DFT results

We ran DFT (r2SCAN) on CaGdSb in I4/mmm, #139 and found that its magnetic moment is 2.70 μB per atom.

We ran DFT (r2SCAN) on the ordered Mg₀.₅Zn₀.₅O(010) surface in Pna2₁, #33 and found that its surface energy is 1.35 J/m².

When the NiAs-type MnSb(11-24) surface is calculated with DFT (r2SCAN), the work function is 4.37 eV.

When La₃O₇W in Pnma, #62 is calculated with hybrid DFT (HSE06), the largest atomic moment is 0.40 μB, the magnetisation is 0.07 T and the lead of parallel spins over the best other order is 9 meV per magnetic atom.

When BeP₂ in C2/c, #15 is calculated with r²SCAN+rVV10, the density is 2.50 g/cm³, the energy above competing phases is -214 meV/atom and the cohesive energy is 4.07 eV/atom. As measured, BeP2 (phase not stated) has a density of 2.49 g/cm³.

When AgAlHg₂S₄ in I-42m, #121 is calculated with DD-RSH-CAM with spin-orbit coupling, the computed band gap is 1.96 eV.

We ran DFT (r2SCAN) on the C₃Mo₂Ti₂(101) surface in C2/m, #12 and found that its work function is 4.10 eV.

When the CaAl2Si2-type As₂BaCd₂(10-12) surface is calculated with DFT (r2SCAN), the surface energy is 0.57 J/m².